GW (G₀W₀@PBEsol) predicts that Al3GaP4 (P-43m, #215) has a calculated bandgap energy of 2.2 eV. DFT (PBEsol) predicts that the (100) surface plane of Mn2Au5 (C2/m, #12) (13.5 Å film) has a workfunction of 4.8 eV. DFT-LDA predicts that As_{O} (next to 1 Si and 2 Ti) in TiSiO4 (Pmn2_1, #31) (12.5% As) (remark: doubtful: the moment doesn't fit the electron count, so bands are partly filled on this k-mesh) has a net magnetic moment of the simulation cell (spin only) of 0.823 μ_B and a largest single-site spin moment (m_max) of 0.228 μ_B. DFT (PBE) gives the (110) surface of CrNbO4 (I41md) (9.4 Å film) an EA of 5.2 eV. DFT-LDA predicts that an ultrathin sheet of α-SnO (P4/nmm, #129) (2 layers) has an EA of 3.6 eV. In the lab, SnO (P4/nmm) shows an electron affinity of 3.8 eV (printed film about 4 nm thick, UPS). PBE+D3(BJ) gives InGaSe2 (P-6m2, #187) an a-axis lattice constant of 3.895 angstrom and a c-axis lattice parameter of 16.37 angstrom. DFT (PBEsol) predicts that Mg2Mn3O8 (C2/m) has a net magnetic moment μ of 0.7 μ_B/atom. DFT (PBEsol) predicts that the (11-20) surface plane of NaCrSe2 (R-3m, #166) (5.6 Å film) has a workfunction of 4.0 eV. PET-OMat-S (machine-learned potential) gives the (001) surface plane of fcc Pt (3.9 Å film) a surface energy σ of 1.8 J/m2. When Pt (Fm-3m) is measured, the mean surface energy is 2.28 J/m² (at the melting point). DFT (PBEsol) predicts that the (100) surface plane of GeSi2C2Sn (I-4m2, #119) (6.9 Å film) has a workfunction of 4.6 eV. DFT (PBE) gives C_{i}^{0} in α-Ti (P6_3/mmc, #194) (36-atom cell, from the pure elements) a defect formation enthalpy ΔH_f of -1.7 eV. r2SCAN+D3(BJ) predicts that the (100) surface plane of In2GaP3 (I-4m2, #119) (8.1 Å film) has an EA of 4.0 eV. DFT (PBE) gives Se_{N} in ScAlN2 (R-3m, #166) (1 in 14) an a-axis lattice constant of 3.119 angstrom, a c-axis lattice parameter of 15.16 angstrom, an average bond length at the dopant site (6 nearest neighbors) of 2.453 angstrom and a change in average atomic volume of 6.379 %. HSE06 hybrid DFT predicts that MgCdZn2O4 (Pm, #6) has a calculated bandgap energy of 2.4 eV. r2SCAN+rVV10 gives O_{i}^{0} in HgGeSb2Te5 (P3m1, #156) (36-atom cell, from the pure elements) (remark: doubtful: it includes the strain energy of another functional's geometry) a defect formation enthalpy ΔH_f of -1.0 eV. PBE+D3(BJ) gives Vac_{Te}^{0} in In4TeSe2S (R3m, #160) (32-atom cell) a calculated largest gap near E_F of 0.281 eV and a calculated highest occupied to lowest unoccupied eigenvalue gap of 0.281 eV. DFT (PBE) predicts that the (010) surface plane of beta-NaFeO2-type MgSiN2 (9.7 Å film) has a surface energy σ of 1.9 J/m2. vdW-DF-cx gives the (11-20) surface plane of Al3PAs2 (P3m1, #156) (7.9 Å film) an EA of 4.2 eV. DFT (PBEsol) gives the (010) surface plane of MgAl5 (C2/m, #12) (5.8 Å film) a mean nearest-neighbour (NN) spacing of 2.808 angstrom, a film thickness t from the outermost nuclear positions of 4.783 angstrom and a shortest interatomic distance d_min of 2.764 angstrom. PET-OMat-S (machine-learned potential) predicts that the (11-20) surface plane of CuPt-ordered GaAlAs2 (6.1 Å film) has a surface energy σ of 0.7 J/m2. r2SCAN meta-GGA gives GaAl5P6 (Pmm2, #25) a calculated bandgap energy of 1.9 eV. MACE-MPA-0 (machine-learned potential) predicts that zinc-blende GaSb has a volume per atom of 30 Å^3/atom. revTPSS predicts that P_{Se} (next to 2 Mo and 1 W) in a sheet of W2MoS4Se2 (1 in 6) (remark: doubtful: the moment doesn't fit the electron count, so bands are partly filled on this k-mesh) has a net magnetic moment of the simulation cell (spin only) of 0.555 μ_B and a largest single-site spin moment (m_max) of 0.058 μ_B. DFT (PBEsol) predicts that LiAgF2 (Pmn2_1, #31) (remark: doubtful: it includes the strain energy of another functional's geometry) has an enthalpy of formation of -2.0 eV per atom.